wurtzite AlN with Ca on 8.33% of the cation sites and Zr on 8.33% of the cation sites, (0001) film at +2% biaxial strain, one quasi-random Al40Ca4Zr4N48 cell | r2SCAN+rVV10 | Bader charge of Al (average) 2.49 e | Bader charge of Ca (average) 1.44 e | Bader charge of Zr (average) 2.31 e | Bader charge of N (average) -2.39 e
aqueous In(OH)2(H2O)-OZn(OH)(H2O)2, before any attack on the bond shown by the dash, its lowest tautomer has a proton moved | ωB97M-V/SMD//B3LYP-D4 | WBI(In–O_leaving) 0.43 | net atomic charge of the indium centre from intrinsic atomic orbitals 1.64 e | partial charge on the leaving oxygen from intrinsic atomic orbital analysis -1.03 e | orbital energy of the HOMO -10.295 eV | lowest unoccupied MO energy (orbital may be spatially diffuse) 0.027 eV